Computed values

Ca3Ag2Zn [Cmmm, #65], (100) facet, 12.8 Å thin film
functional: GGA-PBEsol
average distance from each atom to its closest neighbor: 3.060 Å
geometric slab thickness excluding atomic radii: 10.39 Å
minimum distance between any two atoms: 2.981 Å

Hf2NbGa [P4/mmm, #123], (110) facet, 9.7 Å thin film
functional: HSE
remark: doubtful: it includes the strain energy of another functional's geometry
γ_surf: 1.96 J m⁻²

InGaAlTe3 [Cm, #8]
functional: rev-vdW-DF2
mixing enthalpy with respect to C2/m Ga2AlTe3 and C2/m In2AlTe3: 7.434 meV per atom

Al5NAs4 [Cm]
functional: vdW-DF3-opt2
conduction-band effective mass: 0.12 m₀

KZrF5 [Immm, #71], (001) facet, 9.1 Å thin film
functional: r²SCAN+D3(BJ)-ATM
VBM depth below vacuum: 9.91 eV

HfZr2NbN4 [R-3m, #166]
functional: GGA-PBEsol
V/N: 11.4 Å^3/atom

VMo4GeSi2 [I4/mcm, #140], (101) facet, 6.5 Å thin film
functional: HSE
remark: doubtful: it includes the strain energy of another functional's geometry
γ_surf: 2.35 J m⁻²

AgSe2O5 [P-1], Zn substituting for Ag, 1 in 4
functional: rVV10
unit-cell parameter a: 5.359 Å
lattice constant b: 6.797 Å
unit-cell parameter c: 7.716 Å
average of the 4 shortest interatomic distances from the doping site: 2.017 Å
per-atom volume change ΔV/V_0: -2.385 %

AuCu3 [Pmmm, #47], neutral gold vacancy defect (Vac_Au), Au-rich case, periodic cell with 32 atoms
functional: vdW-DF2
remark: doubtful: it includes the strain energy of another functional's geometry
defect formation energy: -0.64 eV

RbNaCdO2 [C2/c, #15], (001) facet, 7.2 Å thin film
functional: HSE
VBM depth below vacuum: 4.37 eV

TiNb2Mo3 [Cmm2], (010) surface, 9.0 Å film
functional: PET-MAD-S 1.6 (machine-learned potential)
γ_surf: 2.51 J m⁻²

ordered Hg0.8Zn0.2S [I-4m2, #119], (100) facet, 4.1 Å thin film
functional: LDA
VBM depth below vacuum: 5.71 eV

VAl2Fe [Fmmm, #69]
functional: r²SCAN
V/N: 13.7 Å^3/atom

Nb6NiAu [Pm-3, #200], platinum at the nickel position (Pt_Ni), 1/4 substitution
functional: PET-OMat-S (machine-learned potential)
substitution energy E_sub: -1.49 eV

Cd2ZnSSe2 [P3m1, #156], (11-20) facet, 8.3 Å thin film
functional: GGA-PBEsol
γ_surf: 0.35 J m⁻²

K2Pb2AsSb [P3m1, #156], (11-20) facet, 4.4 Å thin film
functional: HSE
theoretical VBM–CBM gap: 1.11 eV

YMnCo4 [F-43m, #216], neutral yttrium vacancy defect (Vac_Y), supercell of 24 atoms
functional: PBEsol+DMFT
highest long-lived on-site d-electron moment in the paramagnetic (PM) phase: 3.912 μ_B
largest instantaneous d-electron local moment: 4.004 μ_B

Ti3Rh2In3 [P-62m, #189], neutral interstitial boron atom (B_i), supercell of 24 atoms
functional: r²SCAN
maximum host-atom displacement Δr_max: 0.352 Å

CaNi3Si2 [P6/mmm, #191], neutral silicon vacancy defect (Vac_Si), supercell of 36 atoms
functional: GGA-PBEsol
mean density of states in a window of roughly ±0.4 eV centred on E_F: 0.534 states/eV per atom

Sc2Co3Al [P6_3/mmc, #194]
functional: r²SCAN
incompressibility: 148 GPa

MgCuHfO4 [Imma, #74]
functional: HSE
total magnetic moment per atom: 0.14 μB per atom

Ba2Rh [P-3m1, #164], (11-20) facet, 8.8 Å thin film
functional: r²SCAN+SOC
remark: doubtful: it includes the strain energy of another functional's geometry
γ_surf: 0.37 J m⁻²

Y4InSe3 [I4/mmm, #139], neutral interstitial hydrogen atom (H_i), 32-atom supercell, elemental reference states
functional: LDA
remark: doubtful: it includes the strain energy of another functional's geometry
defect formation energy: -0.10 eV

MgLaZnIn [F-43m, #216]
functional: MACE-MPA-0 (machine-learned potential)
ΔE_f: -0.36 eV atom⁻¹

SnTeS4 [Pmn21]
functional: r²SCAN+D3(BJ)
unit-cell parameter a: 3.723 Å
lattice constant b: 6.476 Å
unit-cell parameter c: 11.90 Å
theoretical density: 4.335 g cm⁻³
average distance from each atom to its closest neighbor: 2.594 Å
average layer spacing d_avg: 5.950 Å

chalcopyrite MgGeP2, bromine at the phosphorus position (Br_P), 1/16 substitution
functional: HSE
unit-cell parameter a: 5.734 Å
unit-cell parameter c: 10.90 Å
average of the 4 shortest interatomic distances from the doping site: 2.700 Å
per-atom volume change ΔV/V_0: 1.620 %

Sc2Pd2Ga [Immm, #71], (100) facet, 8.5 Å thin film
functional: PBEsol+D3(BJ)+SOC
mean density of states in a window of roughly ±0.2 eV centred on E_F: 0.773 states/eV per atom

Hg2SnGeAs4 [I-4, #82], neutral mercury antisite on the arsenic site (Hg_As), 32-atom supercell, elemental reference states
functional: TPSS
remark: doubtful: it includes the strain energy of another functional's geometry
defect formation energy: 0.97 eV

C11b MoGe2, (100) facet, 6.6 Å thin film
functional: r²SCAN+SOC
E_vac − E_F: 4.69 eV

Mg4Rh8Al3Si [Pm-3m, #221]
functional: MACE-MPA-0 (machine-learned potential)
transverse elastic wave velocity in the polycrystal: 3.431 km s⁻¹
θ_D from elastic constants: 470.3 K

Sn3SeTe2 [P-3m1, #164], (11-20) facet, 4.4 Å thin film
functional: GGA-PBEsol
theoretical VBM–CBM gap: 0.96 eV

Ca5Ge3H [Fmmm, #69], silicon at the germanium position (Si_Ge) (9-fold site), 1/12 substitution
functional: r²SCAN+SOC
mean density of states in a window of roughly ±0.4 eV centred on E_F: 0.469 states/eV per atom